Simulation summary

Au4BaGa4 (P42/nmc) by r2SCAN -> field gradient Vzz (Ba) -5.76 ×10²¹ V/m², field gradient's asymmetry (Ba) 0.00, quadrupole coupling size (Ba) 32.9 MHz, highest NQR line (Ba) 16.4 MHz, field gradient Vzz (Ga) 1.89 ×10²¹ V/m², field gradient's asymmetry (Ga) 0.00